Simulation summary

According to rVV10, zinc molybdenum oxide (C2/c, monoclinic) has a conduction-band effective mass of 3.54 m_0. At the r²SCAN level, B on the C site (site 4 of 4) in GeSi<sub>3</sub>C<sub>3</sub>Sn (C2, monoclinic) (site fraction 1/12) shows a substitution energy of 0.34 eV. At the r²SCAN level, Pb on the Sn site in Nb<sub>6</sub>FeSn (Pm-3, cubic) (site fraction 1/4) (remark: doubtful: the cells may be in different spin or electronic states, so their differences needn't come from the stated change) shows a lattice parameter a of 5.216 Å, an average of the 12 shortest interatomic distances from the doping site of 2.966 Å and a relative change in volume per atom of 2.004 %. At the BEEF-vdW level, W on the vanadium site (site 1 of 4) in CaV<sub>4</sub>O<sub>10</sub> (Pm, monoclinic) (site fraction 1/8) shows a density of states N(E) averaged over approximately E<sub>F</sub> ± 0.4 eV of 0.184 states/eV per atom, a spin polarization near the Fermi level of 30.81 %, a total magnetic moment per cell of 2.399 μ_B and a largest atomic spin magnetic moment of 0.898 μ_B. According to MACE-MPA-0 (machine-learned potential), W2PdPt5 (C222) has a Voigt–Reuss–Hill shear modulus of 111.5 GPa, a VRH-averaged elastic modulus E of 296.8 GPa, a highest Γ-point phonon frequency of the simulation cell of 193.2 cm-1, an E<sub>mix</sub> (ref. WPd<sub>3</sub> and WPt<sub>3</sub>, both I4/mmm) of -17.55 meV/atom, a polycrystalline Poisson's ratio ν (Hill average) of 0.331 and a longitudinal wave velocity of the polycrystalline aggregate of 4.760 km/s. At the HSE06 level, Lu on the La site in LiLaSn<sub>2</sub> (Cmcm, orthorhombic) (12.5% Lu-doped) shows a density of states N(E) averaged over approximately E<sub>F</sub> ± 0.4 eV of 0.236 states/eV per atom. At the r²SCAN level, Nb on the Mo site in WMoSSe<sub>3</sub> (P-6m2, hexagonal) (site fraction 1/6) (remark: doubtful) shows a total magnetic moment per cell of 0.000 μ_B and a largest atomic spin magnetic moment of 0.000 μ_B. At the HSE06 level, KIBr (C2/m, monoclinic) shows a m<sub>h</sub>* (harmonic average over directions) of 1.565 m_0. At the PBEsol level, HfRh6Ga (P4/mmm) shows a density of states N(E) averaged over approximately E<sub>F</sub> ± 0.4 eV of 0.882 states/eV per atom. According to HSE06+D3(BJ), the neutral Bi vacancy (next to 3 Se and 3 Te) in Bi<sub>2</sub>Sb<sub>4</sub>Se<sub>3</sub>Te<sub>6</sub> (P3m1, trigonal) (simulation box of 45 atoms) has a calculated gap between the highest occupied and lowest unoccupied levels of 0.000 eV. At the r²SCAN level, NbMo<sub>2</sub>Al<sub>12</sub> (Cm, monoclinic) shows a mean interatomic distance between molybdenum and its 10 nearest neighbouring atoms of 2.735 Å and a mean interatomic distance between niobium and its 10 nearest neighbouring atoms of 2.710 Å. At the PET-OMat-S (machine-learned potential) level, the neutral Ni vacancy in NiAg<sub>2</sub>Cu<sub>4</sub> (I4mm, tetragonal) (35-atom simulation cell, with respect to the elemental phases) shows a defect formation enthalpy ΔH<sub>f</sub> of 0.62 eV.